Within r2SCAN with half a core hole, an O atom (neighbours Ga at 1.84 Å (which has 4 O), In at 2.08 Å (6 O), In at 2.17 Å (6 O)) in In-Ga-Zn oxide (amorphous, 2:1:3 metal atomic ratio) (defect-free, quenched sample 6, 1 eV broadening, energy scale calibrated to ZnO's measured peak) (remark: not checked against measurements; a learned potential made the glass) is found to have a cross section at the 1st of 2 maxima in the O K-edge NEXAFS spectrum of 1.25 Mb and an O K-edge XAS intensity at the top of peak 2 of 2 (as a cross section) of 1.02 Mb.
An O atom (neighbours Ga at 1.93 Å (which has 5 O), Zn at 2.03 Å (5 O), In at 2.12 Å (6 O), In at 2.28 Å (6 O)) in a-InGaZnO$_{4}$ (cooling rate 270 K/ps) (defect-free, quenched sample 5, rearranged to a lower form, 1 eV broadening, energy scale calibrated to ZnO's measured peak) was studied in LAK with a full core hole on r2SCAN geometries (remark: not checked against measurements; a learned potential made the glass), where its cross section at the 1st of 3 maxima in the O K-edge NEXAFS spectrum equals 1.39 Mb, its O K-edge XAS intensity at the top of peak 2 of 3 (as a cross section) equals 0.61 Mb and its O K-edge XANES peak cross-section (peak 3 of 3) equals 0.70 Mb.
An O atom (neighbours Zn at 1.90 Å (which has 4 O), Zn at 1.95 Å (4 O), Zn at 2.01 Å (4 O), In at 2.16 Å (5 O)) in amorphous In-Zn oxide (In:Zn = 1:3) (defect-free, quenched sample 7, 1 eV broadening, energy scale calibrated to ZnO's measured peak) was studied in LAK with a full core hole on r2SCAN geometries (remark: not checked against measurements; a learned potential made the glass), where its cross section at the 1st of 2 maxima in the O K-edge NEXAFS spectrum equals 1.03 Mb and its O K-edge XAS intensity at the top of peak 2 of 2 (as a cross section) equals 0.48 Mb.
The mean spectrum of 8 random O atoms in amorphous In-Ga-Zn oxide (In:Ga:Zn = 1:4:1) (defect-free, quenched sample 2, 1 eV broadening, energy scale calibrated to ZnO's measured peak) was studied in LAK with a full core hole on r2SCAN geometries (remark: not checked against measurements; a learned potential made the glass), where its peak photoabsorption cross section in the single-peaked O K-edge spectrum equals 1.08 Mb.
Within r2SCAN with half a core hole, an O atom (neighbours Ga at 1.85 Å (which has 4 O), In at 2.12 Å (5 O), In at 2.25 Å (6 O)) in In-Ga-Zn oxide (amorphous, 3:2:1 metal atomic ratio) (defect-free, quenched sample 8, 1 eV broadening, energy scale calibrated to ZnO's measured peak) (remark: not checked against measurements; a learned potential made the glass) is found to have a cross section at the 1st of 4 maxima in the O K-edge NEXAFS spectrum of 0.98 Mb, an O K-edge XAS intensity at the top of peak 2 of 4 (as a cross section) of 1.03 Mb, an O K-edge XANES peak cross-section (peak 3 of 4) of 1.01 Mb and a σ$_{peak}$ (O K-edge, peak 4 of 4) of 0.43 Mb.
Within r2SCAN with half a core hole, an O atom (neighbours Ga at 2.00 Å (which has 5 O), In at 2.09 Å (5 O), In at 2.16 Å (6 O), In at 2.44 Å (7 O)) in amorphous In-Ga-O with In:Ga = 2:1 (defect-free, quenched sample 2, 1 eV broadening, energy scale calibrated to ZnO's measured peak) (remark: not checked against measurements; a learned potential made the glass) is found to have a cross section at the 1st of 3 maxima in the O K-edge NEXAFS spectrum of 0.99 Mb, an O K-edge XAS intensity at the top of peak 2 of 3 (as a cross section) of 0.97 Mb and an O K-edge XANES peak cross-section (peak 3 of 3) of 0.46 Mb.
An O atom (neighbours Ga at 1.84 Å (which has 4 O), Ga at 1.87 Å (4 O), Ga at 1.88 Å (4 O)) in amorphous In-Ga-O with In:Ga = 1:2 (defect-free, quenched sample 1, 1 eV broadening, energy scale calibrated to ZnO's measured peak) was studied in r2SCAN with a full core hole (remark: not checked against measurements; a learned potential made the glass), where its cross section at the 1st of 3 maxima in the O K-edge NEXAFS spectrum equals 0.98 Mb, its O K-edge XAS intensity at the top of peak 2 of 3 (as a cross section) equals 1.32 Mb and its O K-edge XANES peak cross-section (peak 3 of 3) equals 0.42 Mb.
Within r2SCAN with a full core hole, an O atom (neighbours Ga at 1.82 Å (which has 4 O), Ga at 1.83 Å (4 O), Ga at 2.18 Å (5 O); 2.43 Å from the defect) at an O vacancy (charge +2; the missing O was bonded to 3 Ga; nearest metals Ga at 1.9 Å, Ga at 2.1 Å, Ga at 2.4 Å, Ga at 3.5 Å and Ga at 3.5 Å) in glassy Ga$_{2}$O$_{3}$ (1 eV broadening, energy scale calibrated to ZnO's measured peak) (remark: not checked against measurements; a learned potential made the glass) is found to have a cross section at the 1st of 3 maxima in the O K-edge NEXAFS spectrum of 1.17 Mb, an O K-edge XAS intensity at the top of peak 2 of 3 (as a cross section) of 0.81 Mb and an O K-edge XANES peak cross-section (peak 3 of 3) of 0.53 Mb.
An O atom (neighbours Ga at 1.84 Å (which has 5 O), Ga at 1.98 Å (5 O), In at 2.07 Å (6 O)) in amorphous In-Ga-O with In:Ga = 1:5 (defect-free, quenched sample 1, 1 eV broadening, energy scale calibrated to ZnO's measured peak) was studied in LAK with a full core hole on r2SCAN geometries (remark: not checked against measurements; a learned potential made the glass), where its cross section at the 1st of 3 maxima in the O K-edge NEXAFS spectrum equals 0.95 Mb, its O K-edge XAS intensity at the top of peak 2 of 3 (as a cross section) equals 0.73 Mb and its O K-edge XANES peak cross-section (peak 3 of 3) equals 0.76 Mb.
Within LAK with a full core hole on r2SCAN geometries, an O atom (neighbours Zn at 2.01 Å (which has 4 O), In at 2.03 Å (4 O), In at 2.17 Å (6 O), In at 2.23 Å (6 O); 3.92 Å from the defect) at an O vacancy (charge +2; the missing O was bonded to 3 In and 1 Zn; nearest metals In at 2.3 Å, Zn at 2.4 Å, In at 2.7 Å, In at 2.8 Å and In at 3.0 Å) in amorphous In-Zn oxide (In:Zn = 2:1) (1 eV broadening, energy scale calibrated to ZnO's measured peak) (remark: not checked against measurements; a learned potential made the glass; includes a lasting rearrangement of the glass) is found to have a cross section at the 1st of 3 maxima in the O K-edge NEXAFS spectrum of 0.98 Mb, an O K-edge XAS intensity at the top of peak 2 of 3 (as a cross section) of 0.81 Mb and an O K-edge XANES peak cross-section (peak 3 of 3) of 0.60 Mb.
Within LAK with a full core hole on r2SCAN geometries, an O atom (neighbours Ga at 1.93 Å (which has 4 O), Ga at 1.94 Å (4 O), Ga at 1.97 Å (4 O), Zn at 2.20 Å (4 O); 1.89 Å from the defect) at an O vacancy (charge +2; the missing O was bonded to 2 Ga and 1 Zn; nearest metals Ga at 1.7 Å, Ga at 2.0 Å, Zn at 2.3 Å, Ga at 2.6 Å and Ga at 2.7 Å) in amorphous Ga-Zn-O with Ga:Zn = 1:1 (1 eV broadening, energy scale calibrated to ZnO's measured peak) (remark: not checked against measurements; a learned potential made the glass) is found to have a cross section at the 1st of 3 maxima in the O K-edge NEXAFS spectrum of 1.32 Mb, an O K-edge XAS intensity at the top of peak 2 of 3 (as a cross section) of 1.06 Mb and an O K-edge XANES peak cross-section (peak 3 of 3) of 0.48 Mb.
Within LAK with a full core hole on r2SCAN geometries, an O atom (neighbours Ga at 1.83 Å (which has 4 O), Ga at 1.85 Å (4 O), Zn at 1.96 Å (4 O)) in amorphous Ga-Zn-O with Ga:Zn = 2:1 (defect-free, quenched sample 8, 1 eV broadening, energy scale calibrated to ZnO's measured peak) (remark: not checked against measurements; a learned potential made the glass) is found to have a peak photoabsorption cross section in the single-peaked O K-edge spectrum of 1.07 Mb.
Within LAK with a full core hole on r2SCAN geometries, an O atom (neighbours Zn at 1.95 Å (which has 4 O), Zn at 1.98 Å (4 O), In at 2.09 Å (5 O), In at 2.21 Å (5 O)) in amorphous In-Zn-O with In:Zn = 1:2 (defect-free, quenched sample 3, 1 eV broadening, energy scale calibrated to ZnO's measured peak) (remark: not checked against measurements; a learned potential made the glass) is found to have a cross section at the 1st of 4 maxima in the O K-edge NEXAFS spectrum of 0.73 Mb, an O K-edge XAS intensity at the top of peak 2 of 4 (as a cross section) of 0.83 Mb, an O K-edge XANES peak cross-section (peak 3 of 4) of 0.80 Mb and a σ$_{peak}$ (O K-edge, peak 4 of 4) of 0.41 Mb.
Within r2SCAN with a full core hole, an O atom (of a hydroxyl; neighbours Zn at 1.98 Å (which has 4 O), Zn at 2.05 Å (4 O), Zn at 2.08 Å (4 O); H at 0.997 Å; 1.0 Å from the defect) at interstitial H (charge +1; as a hydroxyl; nearest metals Zn at 2.4 Å, Zn at 2.4 Å, Zn at 2.5 Å, Ga at 2.6 Å and Zn at 2.6 Å) in In-Ga-Zn oxide (amorphous, 1:3:6 metal atomic ratio) (1 eV broadening, energy scale calibrated to ZnO's measured peak) (remark: not checked against measurements; a learned potential made the glass) is found to have a cross section at the 1st of 3 maxima in the O K-edge NEXAFS spectrum of 1.02 Mb, an O K-edge XAS intensity at the top of peak 2 of 3 (as a cross section) of 1.47 Mb and an O K-edge XANES peak cross-section (peak 3 of 3) of 0.46 Mb.
An O atom (neighbours Zn at 1.97 Å (which has 4 O), Zn at 1.98 Å (4 O), Zn at 2.09 Å (4 O), In at 2.10 Å (6 O)) in amorphous In-Zn-O with In:Zn = 1:5 (defect-free, quenched sample 6, 1 eV broadening, energy scale calibrated to ZnO's measured peak) was studied in LAK with a full core hole on r2SCAN geometries (remark: not checked against measurements; a learned potential made the glass), where its cross section at the 1st of 4 maxima in the O K-edge NEXAFS spectrum equals 0.86 Mb, its O K-edge XAS intensity at the top of peak 2 of 4 (as a cross section) equals 1.06 Mb, its O K-edge XANES peak cross-section (peak 3 of 4) equals 0.34 Mb and its σ$_{peak}$ (O K-edge, peak 4 of 4) equals 0.45 Mb.
Within LAK with a full core hole on r2SCAN geometries, an O atom (neighbours Ga at 1.91 Å (which has 5 O), In at 2.07 Å (5 O), In at 2.15 Å (6 O)) in amorphous In-Ga-Zn oxide (In:Ga:Zn = 3:1:1) (defect-free, quenched sample 5, 1 eV broadening, energy scale calibrated to ZnO's measured peak) (remark: not checked against measurements; a learned potential made the glass) is found to have a cross section at the 1st of 5 maxima in the O K-edge NEXAFS spectrum of 0.79 Mb, an O K-edge XAS intensity at the top of peak 2 of 5 (as a cross section) of 0.78 Mb, an O K-edge XANES peak cross-section (peak 3 of 5) of 0.79 Mb, a σ$_{peak}$ (O K-edge, peak 4 of 5) of 0.61 Mb and a σ$_{peak}$ (O K-edge, peak 5 of 5) of 0.42 Mb.